formula  symmetry  case  method  remark  E_form [eV]
cubic ordered Hf0.5Zr0.5Fe2  F-43m, cubic  neutral vacant Hf site, vs. pure elements, 24 atoms/cell  GGA-PBEsol  -  3.30
monoclinic ScIn2Hf4N7  C2/m, monoclinic  neutral vacant Hf site (site 1 of 2), vs. pure elements, 28 atoms/cell  GAM  doubtful: it includes the strain energy of another functional's geometry  1.19
rhombohedral RbK2LaI6  R3, rhombohedral  neutral vacant I site (site 2 of 2), vs. pure elements, 30 atoms/cell  r2SCAN meta-GGA  -  3.69
tetragonal TaIr5Al4  P4/mmm, tetragonal  neutral Al on the Ir site (8-fold site), vs. pure elements, 40 atoms/cell  PET-MAD-S 1.6 (machine-learned potential)  -  2.20
Pt3S2Se2Te2  P3m1  neutral Pt-on-Te antisite (site 2 of 2), 36-atom cell, from the pure elements  MACE-MPA-0 (machine-learned potential)  doubtful: it includes the strain energy of another functional's geometry  1.31
monoclinic Ge5Si2C9  Pm, monoclinic  neutral vacant C site (site 1 of 9), vs. pure elements, 32 atoms/cell  DFT-LDA  doubtful: it includes the strain energy of another functional's geometry  0.30
hexagonal BaPtBi  P-6m2, hexagonal  neutral H in an interstitial position, vs. pure elements, 24 atoms/cell  r2SCAN+D3(BJ)-ATM+SOC  doubtful: it includes the strain energy of another functional's geometry  -0.13
monoclinic Ti2CrTa3C6  C2/m, monoclinic  neutral vacant Ta site (site 1 of 2), vs. pure elements, 24 atoms/cell  GGA-PBEsol  -  6.06
LiCaN  P42/mmc  neutral H interstitial, 24-atom cell, from the pure elements  r2SCAN-L  doubtful: it includes the strain energy of another functional's geometry  0.12
orthorhombic TiMoPd6  Pmm2, orthorhombic  neutral Mo on the Ti site, vs. pure elements, 32 atoms/cell  r2SCAN meta-GGA  -  2.38
orthorhombic Y5Rh2Sn  Fmmm, orthorhombic  neutral vacant Y site (site 2 of 3), vs. pure elements, 32 atoms/cell  PET-OMAD-S (machine-learned potential)  -  2.28
cubic Sn3Sb4  P-43m, cubic  neutral Sb self-interstitial, 28-atom cell, Sb-rich growth conditions  vdW-DF3-opt1  doubtful: it includes the strain energy of another functional's geometry  1.04
hexagonal RbVBr3  P63/mmc, hexagonal  neutral vacant vanadium site, vs. pure elements, 30 atoms/cell  r2SCAN meta-GGA  -  1.36
orthorhombic Ca5Ga3  Fmmm, orthorhombic  neutral vacant Ca site (site 1 of 3), 32-atom cell, Ga-rich growth conditions  GGA-PBEsol  -  0.94
Hf4S2Se5Te  P3m1  neutral S vacancy (site 1 of 2), 48-atom cell, from the pure elements  rev-vdW-DF2  doubtful: it includes the strain energy of another functional's geometry  4.74
tetragonal ordered Zr0.5Ti0.5SiSe  P4mm, tetragonal  neutral Si on the Se site (4-fold site), vs. pure elements, 24 atoms/cell  r2SCAN meta-GGA  -  2.26
Sr3Rh2Cu  R-3c  neutral Sr vacancy, 24-atom cell, from the pure elements  vdW-DF-cx  doubtful: it includes the strain energy of another functional's geometry  2.60
tetragonal ordered LaIr2Sn1.5Ge0.5  P-4m2, tetragonal  neutral Sn on the Ir site (site 1 of 3), vs. pure elements, 30 atoms/cell  HSE06 hybrid DFT  doubtful: it includes the strain energy of another functional's geometry  1.36
tetragonal SrPtAl6  P4/mmm, tetragonal  neutral Sr self-interstitial, vs. pure elements, 32 atoms/cell  HSE06 hybrid DFT  doubtful: it includes the strain energy of another functional's geometry  2.76
Pb2SnS2Se  Pm  neutral Pb vacancy (site 3 of 4), 24-atom cell, from the pure elements  DFT-LDA  doubtful: it includes the strain energy of another functional's geometry  2.31
LiCa2TcH6  Fm-3m  neutral H vacancy, 40-atom cell, from the pure elements  HSE06 hybrid DFT  -  1.78
tetragonal triiron silicide (Fe3Si)  P4/mmm, tetragonal  neutral vacant Fe site (next to 4 Fe and 4 Si), 32-atom cell, Fe-rich growth conditions  DFT-LDA  -  1.35
Sn4GeSSe9  P1  neutral Se interstitial, 30-atom cell, from the pure elements  PBEsol+D3(BJ)  doubtful: it includes the strain energy of another functional's geometry  0.34
monoclinic CsGaSe2  C2, monoclinic  neutral vacant Cs site, vs. pure elements, 32 atoms/cell  PET-OMat-S+D3(BJ) (machine-learned potential)  doubtful  3.05